Calculated properties

Calculations on orthorhombic Zn₃AuLa₃ (space group #44) with r2SCAN yield an imaginary part of the interband dielectric function at 0.5 eV of 89, an imaginary part of the interband dielectric function at 0.75 eV of 60, an imaginary part of the interband dielectric function at 1 eV of 50, an imaginary part of the interband dielectric function at 1.25 eV of 35, an imaginary part of the interband dielectric function at 1.5 eV of 26 and an imaginary part of the interband dielectric function at 2 eV of 15.

Calculations on cubic SnRuMnCr (space group #216) with r2SCAN yield an imaginary part of the interband dielectric function at 3 eV of 16 and an imaginary part of the interband dielectric function at 5 eV of 8.1.

Calculations on La2ZnSn2 (space group C2/m) with r2SCAN yield an imaginary part of the interband dielectric function at 0.5 eV of 29, an imaginary part of the interband dielectric function at 0.75 eV of 35, an imaginary part of the interband dielectric function at 1 eV of 22, an imaginary part of the interband dielectric function at 1.25 eV of 21, an imaginary part of the interband dielectric function at 1.5 eV of 21 and an imaginary part of the interband dielectric function at 2 eV of 21.

Calculations on Co5Zn2GaB2 (space group P4/mbm) with r2SCAN yield an imaginary part of the interband dielectric function at 3 eV of 9.4 and an imaginary part of the interband dielectric function at 5 eV of 9.3.

Calculations on orthorhombic Ni₅SrP₃ (space group #63) with r2SCAN yield an imaginary part of the interband dielectric function at 3 eV of 7.8 and an imaginary part of the interband dielectric function at 5 eV of 6.3.

With r2SCAN, we obtain for SrCuIn (space group P21/m) an imaginary part of the interband dielectric function at 3 eV of 8.8 and an imaginary part of the interband dielectric function at 5 eV of 3.8.

Calculations on BaZn3Sb3 (space group P63/m) with r2SCAN+rVV10 yield an imaginary part of the interband dielectric function at 3 eV of 15 and an imaginary part of the interband dielectric function at 5 eV of 7.4.

With r2SCAN, we obtain for tetragonal Pu₅Si₃ (space group #140) an imaginary part of the interband dielectric function at 0.5 eV of 29, an imaginary part of the interband dielectric function at 0.75 eV of 30, an imaginary part of the interband dielectric function at 1 eV of 28, an imaginary part of the interband dielectric function at 1.25 eV of 28, an imaginary part of the interband dielectric function at 1.5 eV of 25 and an imaginary part of the interband dielectric function at 2 eV of 20.